According to r2SCAN+rVV10, a free-standing (11-20) film of 8 cation layers cut from hexagonal (P-3m1) La₂O₃ (indexed on a 3.9 × 3.9 × 6.1 Å cell, with 2 HF taken up on each face per 41 Å² cell) (remark: not checked against measurements; sensitive to the arrangement of H) has an absolute electrostatic potential energy difference between the vacuum regions on either side of the slab of 0.01 eV and a Δ(E_vac − E_VBM) relative to the bare film (bulk VBM, mean of the two faces) of 0.80 eV.
At the LAK on r2SCAN geometries level, an H atom (of a hydroxyl; nearest O at 0.975 and 1.93 Å; its O has Ga at 1.97 Å (which has 5 O), In at 2.22 Å (6 O), In at 2.47 Å (6 O)) at interstitial H (charge +1; as a hydroxyl; nearest metals Ga at 2.4 Å, In at 2.6 Å, Ga at 2.7 Å, Ga at 2.7 Å and In at 3.2 Å) in amorphous mixed oxide of indium, gallium and zinc in the atomic proportions 3:2:1 (remark: such values missed their lab check, which had only other elements; a learned potential made the glass) shows a ²H C_Q of 0.265 MHz and an electric field gradient asymmetry parameter of 0.09.
At the DFT-r2SCAN level, F at the (20-21)[1-210] symmetric tilt grain boundary in hcp Ru (substituting for Ru, 4.18 solute atoms per nm²) (remark: the solute changed the boundary's structure) shows a minimum F-Ru distance of 2.22 angstrom, a minimum F–F separation of 2.70 angstrom, a fluorine solute charge by Bader partitioning of -0.72 e and an expansion normal to the boundary relative to the clean boundary of -0.13 angstrom.
At the r2SCAN molecular dynamics level, the recoil ejection of F from the surface of m-HfO₂(-111) bearing 2.3 nm⁻² terminal and 2.3 nm⁻² bridging OH, then with F substituted for OH at 3.1 nm⁻² (kick along the outward normal to the F atom, which has 2 F-Hf bonds to the surface and lies 1.11 Å below the highest atom, 1.31 nm² cell at 0 K, one trajectory after a recoil of 8.337 eV) (remark: the fragment may still share charge with the slab where its flight was stopped) shows a magnetisation integrated within the F's atomic spheres at t = 59.38 fs of 0.34 μB.
At the r2SCAN-D4/SMD//B3LYP-D4 level, the NH₃-promoted aqueous-phase hydrolysis of the Si-O linkage in the Si(OSiH₃)₃-OH cluster representing SiO₂ (3 further explicit waters, etchant at 1 mol/L, associative path) (remark: this method missed its lab check; the change with temperature is unreliable) shows a log10(k_Eyring/s⁻¹) per bond at 80 °C with 1 mol/L etchant of 2.7.
According to rev-vdW-DF2, the band of the Si-H stretch of SiH bonded to three Si (one mode per cell) at the reacting site after the step AsH3(g) → AsH2* + H* (at the two atoms of one dimer (bare Si and bare Si)) on clean Si0.75Ge0.25(001)-2×1 (2.4 nm² cell) (remark: the product may have lower forms) has a ⟨d⟩ of the stretching bonds of 1.505 angstrom.
According to r2SCAN+rVV10, a surface Cl atom (bonded to Hf of the adsorbate; accepting an H bond from O; level with the adsorbate-free surface's top heavy atom) beside the adsorbed product of the step O-H* + Hf(NEtMe)4 → O-Hf(NEtMe)3* + HNEtMe on chlorinated α-Al2O3(0001), with 5.1 terminal Cl and 5.1 bridging OH per nm² (coverage 0.73 per nm²) (remark: the product may have lower forms) has a surface–adsorbate Cl–Hf bond length of 2.48 angstrom and a H···A distance as acceptor A in O–H···A of 2.21 angstrom.
According to DFT-PBEsol, the band of the antisymmetric N-H stretch of NH2 bonded to Al and Hf (one mode per cell) at the reacting site before the step N-H* + N-Hf(NH2)3* → (N)2Hf(NH2)2* + NH3 (earlier: HfCl4 binds at N-H and loses Cl as HCl, then NH3 replaces the grafted group's Cl with NH2, releasing HCl (three times)) on (10-10) face of AlN whose topmost Al atoms each carry one NH₂ and whose topmost N atoms each carry one H (0.9 nm² cell) (remark: another conformer than in r2SCAN+rVV10) has a harmonic vibrational wavenumber ν̃ of 3408 cm⁻¹.
According to RPBE//rev-vdW-DF2, the reaction Ir(MeCp)(cod)* → Ir(MeCp)* + cod* on Ir(111) precovered with 7.4 O per nm² (1.61 nm² cell, cod: 1,5-cyclooctadiene) (remark: includes a transfer of charge that depends on the cell, and is probably overstated; DFT didn't follow the whole path; the reactant is unbound in this method, so this means little) has an energy barrier for the surface reaction from the adsorbed initial state of 2.08 eV.
According to DFT-r2SCAN, the vacancy-C pair (Va_As–C_As) in aluminium arsenide (AlAs) (charge 0, Cs symmetry, local vibrational mode: the 8th highest of 11 found about its light atoms, mostly of atoms other than the defect's C, in a phonon gap) (remark: its lab check passed, but had no case like this; the defect has a further local mode, which wasn't calculated) has an ω_harm of 290 cm⁻¹.
According to r2SCAN molecular dynamics, the recoil ejection of Mo from the surface of clean Mo(100) surface after addition of 5.1 S/nm² (kick along the outward normal to the Mo atom, which has 9 Mo-Mo and 2 Mo-S bonds to the surface and lies 1.06 Å below the highest atom, 0.79 nm² cell at 0 K, one trajectory after a recoil of 7.681 eV) has a vertical rise Δz of Mo at 14.66 fs of 0.56 angstrom, a vertical rise Δz of Mo at 27.67 fs of 1.00 angstrom, a vertical rise Δz of Mo at 45.41 fs of 1.54 angstrom, a vertical rise Δz of Mo at 65.81 fs of 2.07 angstrom, a vertical rise Δz of Mo at 85.69 fs of 2.51 angstrom and a vertical rise Δz of Mo at 115.42 fs of 3.05 angstrom.
At the G0W0@ωB97X-D3(BJ)//ωB97X-D3(BJ) level, gaseous Ru(CO)4(PH3) (name: tetracarbonyl(phosphine)ruthenium) (remark: not checked against measurements) shows an IE of occupied level 1, numbered from the top with degenerate levels merged of 7.8 eV, an IE of occupied level 2, numbered from the top with degenerate levels merged of 8.0 eV, an IE of occupied level 3, numbered from the top with degenerate levels merged of 9.7 eV, an IE of occupied level 4, numbered from the top with degenerate levels merged of 10.0 eV, an IE of occupied level 5, numbered from the top with degenerate levels merged of 12.4 eV and an IE of occupied level 6, numbered from the top with degenerate levels merged of 14.0 eV.
According to DFT (LDA), Gd-substituted SrZrO₃ perovskite (2 Gd replacing Sr, 1 Sr vacancy, 8-f.u. cell) (lowest arrangement found, stress-free, space group Pm, pseudocubic axes a ≤ b ≤ c) (remark: not checked against measurements) has a unit cell parameter a of 4.000 angstrom, a lattice constant b of 4.027 angstrom, a c of 4.039 angstrom, a formula-unit volume of 65.05 Å3, an average inter-octahedral bond angle at the shared anions of 151.1 degrees and a maximum lattice angle deviation from 90° of 1.2 degrees.
According to ωB97M-V/C-PCM//B3LYP-D4, the aqueous cleavage of the Si-O bond of Si(CH3)2-O in the ring Si(CH3)2O(SiH2O)2 (a cluster model of a low-k organosilicate) by HF with H3O⁺ (3 further explicit waters, etchant at 1 mol/L, its parts already together, direct path with no adduct) (remark: this method missed its lab check) has a ΔG of the reactant complex vs. separated reactants (25 °C) of 32.8 kJ/mol, a ΔG‡ relative to separated reactants (Si–F forming, Si–O breaking, 3 H transfers, 25 °C) of 96.9 kJ/mol and a ΔG(separated reactants → product complex) at 25 °C of 3.3 kJ/mol.
At the ωB97X-D3(BJ) level, the gas-phase ligand exchange Ru(C2H5)Cp(CO)2 + TiCl4 → RuCpCl(CO)2 + Ti(C2H5)Cl3 shows a R_Ru–C (reacting bond in reactant 1) of 2.13 angstrom, a BO_Mayer(Ru–C) of the reacting bond in reactant 1 of 0.91, a Hirshfeld charge of Ru in the first reactant of 0.33 e, a length of the reacting Ti–Cl bond in the second reactant of 2.16 angstrom, a Mayer bond index for the Ti-Cl bond that reacts in the second reactant of 1.20 and a Hirshfeld (stockholder) charge of titanium in the second reactant of 0.42 e.
According to rev-vdW-DF2 on r2SCAN+rVV10 geometries, the reaction Al-O + H2 → Al-H + H-O of one molecule with one Al-O bond in amorphous HfAl2O5 (at one 1.8 Å bond picked for a low transition state, with the attacked Al bonded to 4 O, and the leaving O to 3 Al at angles of 120° and 131° to the bond) (remark: the same calculation in r2SCAN+rVV10 missed its lab check on reaction energies; a learned potential made the glass; other bonds change too; the search is unsure in glasses with a metal; includes a lasting rearrangement of the glass) has an energy change on reaction, starting from the free gas and the gas-free glass (negative when favoured) of 0.92 eV.